{"compound": "supported Zn5 cluster on the bare (10-10) facet of ZnO in the wurtzite (B4) structure", "system": "before reaction with the surface", "method": "r2SCAN+rVV10", "remark": "this method missed its lab check", "energy of the heaped or upright form relative to the flat-lying form [eV]": 0.35}
{"compound": "a 4-atom W cluster on graphene", "system": "unreacted with the surface", "method": "DFT (PBEsol)", "remark": "the same calculation in r2SCAN+rVV10 missed its lab check", "energy of the heaped or upright form relative to the flat-lying form [eV]": -1.14}
{"compound": "Sn_n cluster (n = 5) adsorbed on a 1T-phase PtSe2 monolayer", "system": "before reaction with the surface", "method": "rev-vdW-DF2", "remark": "the same calculation in r2SCAN+rVV10 missed its lab check", "energy of the heaped or upright form relative to the flat-lying form [eV]": -0.22}
{"compound": "Mg_6/C54-TiSi2(001) (bare)", "system": "before reaction with the surface", "method": "DFT (PBEsol)", "remark": "the same calculation in r2SCAN+rVV10 missed its lab check; a larger cell may hold a lower, longer shape; rests on an intact structure that is metastable against reacting with the surface; the thin slab distorts; the surface is metastable, as it has a lower form", "energy of the heaped or upright form relative to the flat-lying form [eV]": 0.76}
{"compound": "adsorbed Re cluster of size n = 5 on Ti(0001)", "system": "before reaction with the surface", "method": "r2SCAN+rVV10", "remark": "this method missed its lab check; the slab's magnetism may be an artefact", "energy of the heaped or upright form relative to the flat-lying form [eV]": 2.04}
{"compound": "Mn_3 cluster on the clean InP(110) surface", "system": "before reaction with the surface", "method": "DFT (PBEsol)", "remark": "the same calculation in r2SCAN+rVV10 missed its lab check; an atom lies within the surface; rests on an intact structure that is metastable against reacting with the surface; the flat form isn't level", "energy of the heaped or upright form relative to the flat-lying form [eV]": 0.06}
{"compound": "a 4-atom Mn cluster on Ag(111)", "system": "unreacted with the surface", "method": "RPBE", "remark": "the same calculation in r2SCAN+rVV10 missed its lab check", "energy of the heaped or upright form relative to the flat-lying form [eV]": 0.36}
{"compound": "adsorbed Nb cluster of size n = 6 on Al(111)", "system": "before reaction with the surface", "method": "RPBE", "remark": "the same calculation in r2SCAN+rVV10 missed its lab check; a larger cell may hold a lower, longer shape; rests on an intact structure that is metastable against reacting with the surface", "energy of the heaped or upright form relative to the flat-lying form [eV]": 0.11}
{"compound": "adsorbed Ag cluster of size n = 6 on Rh(111)", "system": "before reaction with the surface", "method": "RPBE", "remark": "the same calculation in r2SCAN+rVV10 missed its lab check", "energy of the heaped or upright form relative to the flat-lying form [eV]": 0.53}
{"compound": "adsorbed Nb cluster of size n = 6 on Ir(111)", "system": "before reaction with the surface", "method": "r2SCAN+rVV10", "remark": "this method missed its lab check; the program warned about an electronic state", "energy of the heaped or upright form relative to the flat-lying form [eV]": 1.42}
{"compound": "a 5-atom In cluster on bare TiC(100)", "system": "unreacted with the surface", "method": "DFT (PBEsol)", "remark": "the same calculation in r2SCAN+rVV10 missed its lab check; a larger cell may hold a lower, longer shape", "energy of the heaped or upright form relative to the flat-lying form [eV]": 0.38}
{"compound": "Nb_n cluster (n = 2) adsorbed on a 1T-phase HfS2 monolayer", "system": "before reaction with the surface", "method": "rev-vdW-DF2", "remark": "the same calculation in r2SCAN+rVV10 missed its lab check", "energy of the heaped or upright form relative to the flat-lying form [eV]": 2.45}
{"compound": "Sb_n cluster (n = 6) adsorbed on a 1T-phase SnS2 monolayer", "system": "before reaction with the surface", "method": "HSE06+D3(BJ)//r2SCAN+rVV10", "remark": "the same calculation in r2SCAN+rVV10 missed its lab check; the flat form isn't level", "energy of the heaped or upright form relative to the flat-lying form [eV]": -1.91}
{"compound": "In_4/4H-SiC(0001) with each topmost Si atom capped by one H", "system": "before reaction with the surface", "method": "DFT (PBEsol)", "remark": "the same calculation in r2SCAN+rVV10 missed its lab check; a larger cell may hold a lower, longer shape", "energy of the heaped or upright form relative to the flat-lying form [eV]": 0.41}
{"compound": "Fe_4 on Si(111):CH3, one CH3 per outermost Si atom", "system": "before reaction with the surface", "method": "HSE06+D3(BJ)//r2SCAN+rVV10", "remark": "the same calculation in r2SCAN+rVV10 missed its lab check; may include a change of the surface itself; an atom lies within the surface; the lowest form lies wholly beneath the top layer; the two forms lie at unlike depths, so it's no preference of shape; the flat form isn't level", "energy of the heaped or upright form relative to the flat-lying form [eV]": 3.12}
{"compound": "Fe_6/ML-MoTe2 (ML = monolayer)", "system": "before reaction with the surface", "method": "DFT (PBEsol)", "remark": "the same calculation in r2SCAN+rVV10 missed its lab check; a larger cell may hold a lower, longer shape; the flat form isn't level", "energy of the heaped or upright form relative to the flat-lying form [eV]": -0.71}